According to HSE06, a neutral Rh vacancy (site 3 of 3) in Sc6Rh5Ge [Immm] (24-atom cell, from the pure elements) (remark: doubtful: it includes the strain energy of another functional's geometry) has a defect formation enthalpy ΔH_f of 2.4 eV. At the r2SCAN level, orthorhombic CaTi2In2Ga2 [Imm2, No. 44] shows a ΔH_f of -0.4 eV/atom.